DFT results

r²SCAN gives Mn3Cd2O8 (space group C2/m, monoclinic) a bulk modulus of 161 GPa.